DFT results

| compound | symmetry | case | method | remark | result |
|---|---|---|---|---|---|
| Al3Cu8Ru | P3m1 | - | DFT-LDA | - | formation energy per atom -0.2 eV/atom |
| MoW2Ta | F-43m | (110) facet, d_slab = 9.0 Å | HSE06 hybrid DFT | doubtful: it includes the strain energy of another functional's geometry | surface energy per unit area 3.4 J m⁻² |
| triclinic CaGe2O5 | - | Ti dopant on a Ge site (Ti_Ge) (site 2 of 3), on 1 of 12 sublattice sites | GGA-PBEsol | - | substitutional energy -4.3 eV |
| wolframite-type nickel molybdate | - | Ir dopant on a Ni site (Ir_Ni), on 1 of 4 sublattice sites | PBEsol+DMFT | not the ground state | maximum dynamically screened moment of a d shell in the paramagnetic state 1.811 μB; largest instantaneous d-shell moment m_inst 1.874 μB |
| Y2SnN | P63/mmc | - | PET-OMat-S (machine-learned potential) | - | softest optical mode frequency at q = 0 (negative if unstable) 53.84 1/cm |
| HfRhCoGa | F-43m | (110) surface, 6.5 Å film | r2SCAN meta-GGA | - | density of states within about 0.2 eV of the Fermi energy 0.520 states/eV per atom; spin polarisation near the Fermi level -4.98 %; max. atomic spin moment ms 1.252 μB |
| V2WTaSe8 | Imm2 | - | rVV10 | - | density of states within about 0.4 eV of the Fermi energy 0.474 states/eV per atom; spin polarisation near the Fermi level -16.11 %; max. atomic spin moment ms 0.958 μB |
| SrLa3Au4 | P4/mmm | neutral La vacancy (site 1 of 3), 32-atom cell | r2SCAN meta-GGA | - | mean radial shift ⟨Δr⟩ of the defect's first neighbours (negative if inward) 0.236 Å; max. displacement of host atoms 0.300 Å |